Calculated properties

Task: estimate the BLYP result for the (11-20) surface of Li6AsSb [P-6m2] (6.7 Å film) (remark: doubtful: it includes the strain energy of another functional's geometry).
Answer: surface energy 0.54 J/m2

Task: estimate the mBEEF result for the rhombohedral SnY₂N(112̄0) surface [R3̄m] (5.2 Å thin film) (remark: doubtful: it includes the strain energy of another functional's geometry).
Answer: surface energy 1.20 J/m2

Q: What does r2SCAN meta-GGA give for the tetragonal TaHfVO₆(1 0 0) surface [P4₂nm] (4.7 Å thin film)?
A: The surface energy is 1.33 J/m2.

Task: estimate the r2SCAN meta-GGA result for the cubic GaAuZr(1 1 0) surface [F4̄3m] (17.6 Å thin film).
Answer: surface energy 1.91 J/m2

Q: What does r2SCAN meta-GGA give for the (001) surface of scheelite-type KTcO4 [I41/a] (9.4 Å film)?
A: The surface energy is 0.20 J/m2.

Task: estimate the WC result for the orthorhombic ZrCa₂O₄(0 1 0) surface [Pbam] (14.7 Å thin film) (remark: doubtful: it includes the strain energy of another functional's geometry).
Answer: surface energy 1.28 J/m2

Q: What does PET-MAD-S 1.6 (machine-learned potential) give for the rhombohedral Al₃Ag₂(101̄1) surface [R3̄m] (10.2 Å thin film)?
A: The surface energy is 1.10 J/m2.

Q: What does DFT (PBEsol) give for the rhombohedral Mo₂C(112̄0) surface [R3̄m] (8.9 Å thin film)?
A: The surface energy is 3.58 J/m2.

Q: What does r2SCAN meta-GGA give for the monoclinic In₂Cu₂Sb(1 0 0) surface [C2/m] (12.8 Å thin film) (remark: doubtful: it includes the strain energy of another functional's geometry)?
A: The surface energy is 0.53 J/m2.

Q: What does MACE-MPA-0 (machine-learned potential) give for the rhombohedral CuAg₃(112̄0) surface [R3̄m] (4.2 Å thin film)?
A: The surface energy is 0.91 J/m2.

Task: estimate the HISS result for the tetragonal Pt₂Nb(1 1 0) surface [I4/mmm] (9.6 Å thin film) (remark: doubtful: it includes the strain energy of another functional's geometry).
Answer: surface energy 2.04 J/m2

Q: What does optB88-vdW give for the (010) surface of AgZnInSe3 [Cm] (6.2 Å film) (remark: doubtful: it includes the strain energy of another functional's geometry)?
A: The surface energy is 0.45 J/m2.

Q: What does optB86b-vdW+U give for the tetragonal SnZn₂GeAs₄(1 0 0) surface [I4̄] (14.4 Å thin film) (remark: doubtful: it includes the strain energy of another functional's geometry)?
A: The surface energy is 0.92 J/m2.

Q: What does r2SCAN meta-GGA give for the (10-11) surface of Ag2CuAl2 [R-3m] (4.9 Å film) (remark: doubtful: the reference from which the result counts may be unsound)?
A: The surface energy is 1.06 J/m2.

Task: estimate the BLYP result for the tetragonal HgS(1 0 1) surface [P4₂/mnm] (14.4 Å thin film) (remark: doubtful: it includes the strain energy of another functional's geometry).
Answer: surface energy -0.11 J/m2

Task: estimate the N12 result for the monoclinic CsBC₂F₈(0 1 0) surface [P2₁/m] (3.8 Å thin film) (remark: doubtful: it includes the strain energy of another functional's geometry).
Answer: surface energy 0.05 J/m2

Task: estimate the PET-MAD-S 1.6 (machine-learned potential) result for the orthorhombic Hg₂CdS₂Se(0 1 0) surface [Cmc2₁] (10.9 Å thin film).
Answer: surface energy 0.25 J/m2

Task: estimate the HISS result for the (100) surface of Hf4RuRh3 [I4/mmm] (9.0 Å film) (remark: doubtful: it includes the strain energy of another functional's geometry).
Answer: surface energy 1.75 J/m2

Task: estimate the PET-OMat-S+D3(BJ) (machine-learned potential) result for the monoclinic IrTaO₄(1 0 0) surface [C2/m] (11.9 Å thin film).
Answer: surface energy 1.66 J/m2

Q: What does r2SCAN meta-GGA give for the rhombohedral VTi₃CN₃(112̄0) surface [R3m] (5.9 Å thin film)?
A: The surface energy is 3.01 J/m2.

Q: What does HSE12s give for the tetragonal Rh₂MoTi₃(1 1 0) surface [P4/mmm] (6.6 Å thin film) (remark: doubtful: it includes the strain energy of another functional's geometry)?
A: The surface energy is 2.41 J/m2.

Q: What does PET-OMat-S (machine-learned potential) give for the tetragonal Mn₅WTa₄(1 0 1) surface [P4/mmm] (11.8 Å thin film)?
A: The surface energy is 3.14 J/m2.

Q: What does PET-OMat-S (machine-learned potential) give for the (101) surface of Zr4NiAg [P4/mcc] (6.2 Å film)?
A: The surface energy is 1.41 J/m2.

Task: estimate the r2SCAN meta-GGA result for the tetragonal ZnGeN₂(1 1 0) surface [I4̄2d] (6.4 Å thin film).
Answer: surface energy 1.92 J/m2